First-principles data

Task: estimate the r²SCAN result for Hf2Zr2TiC3N2 in C2/m.
Answer: smallest principal plasma frequency 4.95 eV, ħω_p (largest principal component) 5.91 eV, a-axis plasma frequency 5.06 eV, plasma energy along the b direction 5.91 eV, ħω_p,c 4.95 eV and rms electron velocity at the Fermi level 7.47 10⁵ m/s

Task: estimate the r²SCAN result for Au3AlO2 in R-3m.
Answer: calculated density 13.56 g/cc, cohesive energy 4.61 eV atom⁻¹ and electronic density of states at the Fermi level N(E_F) 0.164 per eV per atom

Task: estimate the r2SCAN+rVV10 result for Y2ThO4ClF in P-3m1.
Answer: atomic volume 15.8 Å3/atom

Task: estimate the r²SCAN result for SnNb3O6 in P6_3/mcm.
Answer: atomic volume 14.0 Å3/atom

Task: estimate the r²SCAN result for Ni3Ga4 in R-3m.
Answer: formation energy per atom -0.38 eV atom⁻¹

Q: What does r²SCAN give for Mo3Ge2Si4 (101) in Immm?
A: The workfunction is 5.03 eV.

Task: estimate the r²SCAN result for ordered Sn0.25Ge0.5Si0.25 in Cmcm.
Answer: atomic volume 24.9 Å3/atom

Q: What does DD-r2SCANH give for CaAlSiN3 in Cc?
A: The E_g^dir − E_g (DD-r2SCANH) is 0.03 eV.

Q: What does r²SCAN give for cubic Laves phase CeOs2?
A: The calculated density is 15.81 g/cc, the signed distance to the hull of all other phases (positive above) is 15 meV per atom, the cohesive energy is 6.96 eV atom⁻¹ and the electronic density of states at the Fermi level N(E_F) is 0.90 per eV per atom.

Task: estimate the HSE result for KBiOTe in P4/nmm.
Answer: atomic volume 25.1 Å3/atom

Q: What does HSEsol give for TlMg3Zn8Te12 in P1?
A: The formation energy per atom is -0.62 eV atom⁻¹.

Task: estimate the r2SCANh result for Mg8Cd15Zn8PtO32 in C2/m.
Answer: computed band-gap energy (incl. SOC) 0.97 eV, calculated density 7.20 g/cc and signed distance to the hull of all other phases (positive above) 102 meV per atom

Q: What does r2SCAN+rVV10 give for graphite monofluoride (CF)?
A: The magnetic moment is 0.00 Bohr magnetons per atom.

Task: estimate the HSE result for Si36B2C33O in P31m.
Answer: computed E_gap 1.65 eV

Task: estimate the HSE result for CaSc2HfTe6 in C2/m.
Answer: computed E_gap 0.98 eV

Task: estimate the r²SCAN result for Y2SiO4Te in Pbcm.
Answer: rigidity modulus 59 GPa and Young's modulus (Y) 151 GPa